| Formula | Symmetry | System | expt. | Theory | Calculated largest energy gap near the Fermi level [eV] | Calculated electronic gap between occupied and empty levels [eV] |
|---|---|---|---|---|---|---|
| wurtzite magnesium telluride | - | Ca atom occupying a Mg lattice site, 1 in 18 | undoped MgTe (β, wurtzite, P63mc): band gap 3.49 eV (direct) | DFT-PBEsol | 2.376 | 2.376 |
| W$_{2}$Mo$_{2}$Se$_{5}$Te$_{3}$ | Pm, monoclinic | neutral Se antisite on the Te site (site 1 of 3), 24-atom cell | - | MS0 | 0.997 | 0.997 |
| FeTi$_{2}$O$_{5}$ (iron dititanate) | Cmcm, orthorhombic | neutral Fe vacancy, 48-atom cell | - | r²SCAN+rVV10 | 1.480 | 0.000 |
| CdAs2 | I4122 | Cu substituting for As, 1 in 16 | undoped CdAs2 (tetragonal, I4122): band gap 1.0 eV | DFT-HSE06 | 0.944 | 0.944 |